DFT results

| Crystal | Space group | Case | Theory | Remark | Result |
|---|---|---|---|---|---|
| amorphous In-Ga-Zn oxide (In:Ga:Zn = 2:3:1) | - | O atom (bonded to 1 In, 1 Ga and 2 Zn at 1.96 to 2.12 Å), defect-free, quenched sample 3 | r2SCAN with semicore states | such values missed their lab check; a learned potential made the glass | NQCC C_Q for ¹⁷O -0.94 MHz |
| amorphous In-Ga oxide (In:Ga = 3:1) | - | In atom (neighbours O at 2.02, 2.28, 2.31, 2.35 and 2.55 Å; H at 1.72 Å; nearest metal In at 3.27 Å; 1.72 Å from the defect) at an O vacancy holding one H (charge -1; as H on metal; the missing O was bonded to 3 In and 1 Ga; nearest metals Ga at 1.7 Å, In at 1.9 Å, In at 2.4 Å, In at 2.5 Å and In at 3.6 Å) | HSE06 on r2SCAN geometries | such values missed their lab check, which had only other elements; a learned potential made the glass; it may ionize in a larger cell; metals trap two of the electrons, and in HSE06 such forms are almost never as stable as charge +1 | ¹¹⁵In nuclear quadrupole coupling constant (C_Q) -627 MHz; asymmetry parameter η of the electric field gradient tensor 0.25 |
| H-loss step CH3CH2CH2* → CH3CHCH2* + H* on the ScSi(010) slab (Sc/Si-terminated, bulk cell edges c < a < b) | - | - | harmonic transition-state theory on optB88-vdW//rev-vdW-DF2 | the same calculation in rev-vdW-DF2 missed its lab check on barriers | log10(k_f/s⁻¹) at 200 °C 6.6; log10(k_f/s⁻¹) at 300 °C 7.8; log10(k_f/s⁻¹) at 400 °C 8.7; log10(k_rev/s⁻¹) at 300 °C, per site at unit coverages 9.7 |
| AsH3 on a suspended single layer of WSe2 | - | molecularly adsorbed at 0.66 per nm² | HSE06-D3//r2SCAN+rVV10 | not checked against measurements | energy of adsorption, negative when adsorption is favorable -0.35 eV |
| amorphous ternary oxide containing gallium and zinc in a mole ratio of 2 to 1 | - | O atom (bonded to 2 Ga and 1 Zn; to 2 Ga and 2 Zn without the defect; 2.94 Å from the defect) at an O vacancy (charge +2; the missing O was bonded to 3 Ga; nearest metals Ga at 2.5 Å, Ga at 3.3 Å, Zn at 3.3 Å, Zn at 3.4 Å and Ga at 3.5 Å) | LAK on r2SCAN geometries | such values missed their lab check; a learned potential made the glass; includes a lasting rearrangement of the glass | NQCC C_Q for ¹⁷O 3.80 MHz |
| Si0.5Ge0.5(100) with OH on the Si end and H on the Ge end of every dimer, alternating sides along the dimer row | - | reaction O-H* + Si2Cl6 → O-Si(SiCl3)Cl2* + HCl (first ligand exchange; SiCl3 = trichlorosilyl), surface cell area 1.22 nm² | transition-state theory on ωB97M-V//r2SCAN+rVV10 | r2SCAN+rVV10 missed its lab check on barriers; one random arrangement of the alloy | log10 of the rate in s⁻¹ per unoccupied site for gas-phase reactant at 1 Torr crossing the barrier at 100 °C -0.5; log10 of the rate in s⁻¹ per unoccupied site for gas-phase reactant at 1 Torr crossing the barrier at 200 °C -0.6; log10 of the rate in s⁻¹ per unoccupied site for gas-phase reactant at 1 Torr crossing the barrier at 300 °C -0.7; log10 of the rate in s⁻¹ per unoccupied site for gas-phase reactant at 1 Torr crossing the barrier at 400 °C -0.7; log10 of the rate coefficient in s⁻¹ for crossing the barrier out of the adsorbed state at 100 °C 3.8; log10 of the rate coefficient in s⁻¹ for crossing the barrier out of the adsorbed state at 200 °C 5.5 |
| Hf0.75Zr0.25O2:Al (Pca2₁, 12.5% cation-site substitution, 3.12% of O sites vacant for charge balance) | - | relaxed lattice parameters and positions (zero stress), one Hf21Zr7Al4O62 SQS, no configurational averaging | r2SCAN+rVV10 | - | average polar anion displacement relative to the fluorite structure 0.194 Å |
| cuprite copper(I) oxide | - | interstitial H (H_{i}), μ_tot(q = 0) = 1 μB, μ_tot(q = -1) = 0 μB, q = 0 in a metastable atomic configuration | HSE06 | such energies were too low in their lab check | vertical optical emission energy, conduction band to defect, charge 0 before capture 0.77 eV; vertical optical ionization energy, electron to the conduction band, initial charge state -1 1.41 eV; vertical emission energy for recombination of a valence band hole with the defect in charge state -1 0.62 eV; optical ionization energy (vertical) for hole detrapping from charge 0 1.27 eV |
| Al2O3/In0.5Ga0.5As(110) interface | - | As dangling bond (backed by two Ga and one In) with added F (charge -2; 1.7 Å into the In0.5Ga0.5As from the interface; nearest its centre are Ga at 1.5 Å, As at 1.6 Å and F at 1.6 Å) in a stack | PBEsol on HSE06 geometries | atoms' shifts narrowly missed their lab check; one small model of the interface; the alloy is an ordered stand-in; the passivant doesn't stay bonded at the defect; the defect has rebonded away from its first site | initial-state Ga 2p XPS shift produced by the defect at a single atomic site 3.5 Å from its center -0.65 eV; initial-state In 3d XPS shift produced by the defect at a single atomic site 3.6 Å from its center -0.56 eV; initial-state Ga 2p XPS shift produced by the defect at a single atomic site 3.7 Å from its center -0.50 eV; initial-state contribution to the defect-induced O 1s binding-energy shift ΔE_B of an individual atom 3.8 Å from the defect center (algebraically lower of 2 distinct shifts at that distance) -1.79 eV; defect-induced O 1s core-level binding energy shift (initial-state approximation, single atom at 3.8 Å from the defect centre, higher-valued of 2 groups there) -0.63 eV; initial-state Al 2p XPS shift produced by the defect at a single atomic site 4.0 Å from its center -0.37 eV |
| O interstitial near the amorphous Al2O3/amorphous InGa3Zn2O8 interface | - | 0.2 Å inside a-InGa3Zn2O8 from interface 1, coordinated by 1 O (q = +2) or by 2 Ga and 2 Zn (q = -2), E_F = E_V of a-InGa3Zn2O8, O2 molecule reference | HSE06 | one site in one model; includes a wider rearrangement of the stack; not checked against measurements | defect formation energy in charge state +2 -1.73 eV; defect formation energy in charge state +1 -0.57 eV |
| reactant complex of the gas-phase abstraction Cu(P(CH3)3)(acac) + OH → Cu(CH3C(O)CHC(CH2)O)(P(CH3)3) + H2O | - | doublet; acac: acetylacetonate | ωB97X-D3(BJ) | - | interatomic distance R(C-H) for the bond cleaved during the reaction 1.10 Å; C–H Mayer BO (bond cleaved in the reaction) 0.96; r_O–H (bond formed during the reaction) 5.06 Å; O–H Mayer BO (bond made in the reaction) 0.00 |
| antipolar orthorhombic (Pbca) Hf0.5Zr0.5O2 co-doped with 9.38 cat.% Sc and 9.38 cat.% P | - | relaxed lattice parameters and positions (zero stress), one Hf13Zr13Sc3P3O64 SQS, no configurational averaging | r2SCAN+rVV10 | not checked against measurements | smallest of the three pseudocubic lattice parameters 4.976 Å; length of the middle pseudocubic axis 5.083 Å; longest pseudocubic lattice parameter 5.233 Å |
| amorphous ternary oxide containing indium and gallium in a mole ratio of 1 to 5 | - | Ga atom (bonded to 5 O at 1.88 to 1.98 Å) (the higher in coupling of 2 such), non-defective cell, melt-quench realization 7 | r2SCAN with semicore states | such values missed their lab check; a learned potential made the glass | NQCC C_Q for Ga-71 20.5 MHz |
| bare (111)-oriented bixbyite In2O3 surface | - | etch step *OH + *OH → *O + H2O(g) (H2O forming from OH and a neighbouring OH; once the site has reacted with 2 HBr), 1.78 nm² supercell | RPBE//r2SCAN+rVV10 | not checked against measurements; a better way to the gas may need less; the product is barely a minimum | desorption energy E_des of the volatile product 0.57 eV |
| α-cristobalite SiO2(101) with 4.9 single silanols per nm² | - | reaction O-WCl4* + H2O + H2O → O-WCl3(OH)* + HCl + H2O (co-reactant's ligand exchange; following O-H* + WCl5 → O-WCl4* + HCl; the grafted W is bonded to one O and one OH of the surface), 1.63 nm² cell | rev-vdW-DF2//r2SCAN+rVV10 | r2SCAN+rVV10 missed its lab check on barriers; a higher saddle may lie on the way; a lower path may exist; the saddle may be that of another motion | forward reaction barrier from the adsorbed state 1.33 eV; transition-state energy relative to the separated reactants -0.63 eV; reverse barrier from an intermediate 0.92 eV; overall energy barrier including desorption (largest rise from any state to a later one) 2.08 eV |
| OH-covered monoclinic HfO2(-111) (2.3 terminal OH nm⁻², 2.3 bridging OH nm⁻²) | - | band of the bend of OH bonded to Ga and Hf (the lower in wavenumber of 2 such; one mode per cell) at the reacting site after the step O-H* + GaEt3 → O-GaEt2* + C2H6, 1.3 nm² supercell | PBEsol | not checked against measurements; the product may have lower forms | infrared intensity per cell for polarization perpendicular to the surface 0.5 km/mol |
| Pt interstitial in hydrogenated amorphous silicon carbonitride (a-SiCN:H, 39 at.% H) | - | total cell charge -1, mean over cells of the lowest-energy site | r2SCAN | the glass is a bond-switching model | Q_B(Pt) -1.00 e; net spin magnetization 1 μ_B |
| W2C | P-31m | F migration by the interstitial mechanism, in the fastest direction, within the (001) plane, under 1 bar each of HF and H2, as if the solution stayed dilute and no compound formed | r2SCAN + harmonic transition-state theory | not checked against measurements; reaching this path from the most stable site may cost more | log10 permeability in atoms/(m·s) at 100 °C -36.5; log10 permeability in atoms/(m·s) at 400 °C -12.4; log10 permeability in atoms/(m·s) at 800 °C -1.1 |
| copper | Fm-3m | Co_Cu–Cl_Cu defect pair, 108-site cell, d_pair = 4.39 Å, site-to-site distance 4.37 Å, 2 host neighbors in common | r2SCAN | this method missed its lab check on indium's pairs in Cu and Ag; a lower filling of the d orbitals may be missing | binding energy (positive for attraction) 0.016 eV |
| β-Si3N4(0001) with 6.0 NH2 and 6.0 NH per nm² | - | band of the Si-N stretch of NH2 bonded to Si (mixed with the motion of the slab's own bonds; one mode per cell) at the reacting site before the step N-H* + SiCl4 → N-SiCl3* + HCl, 1.5 nm² cell | r2SCAN+rVV10 | such values missed their lab check in r2SCAN+rVV10 | harmonic frequency 839 cm^-1; harmonic frequency with H replaced by D 798 cm^-1 |
| amorphous InGaZnO4 with 6.9 OH per nm² | - | surface Ga atom (bonded to 3 O, and to N of the adsorbate; 1.2 Å below the adsorbate-free surface's top heavy atom) beside intact adsorbed Ga(NMe2)3, coverage 0.86 per nm² | PBEsol ΔSCF on r2SCAN+rVV10 geometries | its lab check passed, but had no case like this; one small patch, and a learned potential made the glass; the surface is metastable, as it has a lower form; a bond of the surface opens | Ga 2p3/2 BE shift from the substrate signal 0.47 eV |
| bare Rh(111) | - | Br atom (bonded to Si, and to Rh of the surface; one of 3 alike) of intact adsorbed SiBr4, coverage 1.01 per nm² | r2SCAN+rVV10 | at best metastable, as a reacted form is lower | internuclear distance of the bromine-silicon bond 2.24 Å; d(Br–Rh_surf) 2.64 Å; z coordinate relative to the highest non-hydrogen atom of the slab without adsorbate 2.7 Å |
| monoclinic zirconium dioxide | P2_1/c | Mg–Cl complex (MgZr–ClO), charge 0, spin 1/2, on the O site with 3 Zr at a mean 2.09 Å, about C1 symmetry, nucleus: O with 2 Zr at 2.14 to 2.15 Å and 1 Mg at 2.33 Å, with the most spin | PBEsol on HSE06 geometries | this charge is never the stable one | isotropic hyperfine interaction with the oxygen-17 nucleus -24.1 MHz; ¹⁷O dipolar hyperfine coupling T (A∥ = a_iso + 2T) -86.9 MHz; ¹⁷O nuclear quadrupole coupling e²Qq/h -9.40 MHz; N↑ − N↓ in the atom's Voronoi cell 0.573 electrons |
| GaN (wurtzite), Zn content 8.33% and Si content 8.33% of cation sites | - | (0001) film biaxially strained by -2%, one Ga40Zn4Si4N48 SQS, P reversal in 48 f.u., lowest path found, path unconstrained | r2SCAN | not checked against measurements | ferroelectric switching energy barrier 110.7 meV per formula unit |